DFT results

a SnRa₃Si₃Se(221̄) slab [No. 12] was studied in r²SCAN+rVV10, where its specific surface energy equals 0.53 J m⁻². a Rh₄FeMn₂Sb(112) slab [No. 123] was studied in r2SCAN, where its specific surface energy equals 1.66 J m⁻². a Mo₇Na₂N₁₂(001) slab [No. 8] was studied in r2SCAN, where its specific surface energy equals 0.77 J m⁻². an OsHf₁₆Zn₁₅O₄₈(001) slab [No. 1] was studied in r2SCAN (remark: may be polar), where its specific surface energy equals 1.65 J m⁻². Within r2SCAN, an olivine-type calcium thiosilicate(100) slab is found to have a specific surface energy of 0.60 J m⁻². Within r2SCAN, a TcSn₁₆Zr₆CeO₄₈(021) slab [No. 12] is found to have a specific surface energy of 1.19 J m⁻². Within r2SCAN, an AlAuY₂O₅(21̄1̄1) slab [No. 157] is found to have a specific surface energy of 1.22 J m⁻². Within r2SCAN, an Al₃FeNbSc(011̄5) slab [No. 166] is found to have a specific surface energy of 1.90 J m⁻². Within r2SCAN, a V₂Cr₂Al₂O₉(0001) slab [No. 165] (remark: may be polar) is found to have a specific surface energy of 2.11 J m⁻². The (10-14) surface of OsSeS [R3] was studied in r2SCAN, where its specific surface energy equals 1.56 J m⁻². Within r²SCAN+rVV10, an InBa₂Sb₂F(100) slab [No. 132] (remark: may be polar) is found to have a specific surface energy of 0.72 J m⁻². a Ta₂KRbTe₂O₁₂(011) slab [No. 44] was studied in r2SCAN (remark: may be polar), where its specific surface energy equals 1.50 J m⁻².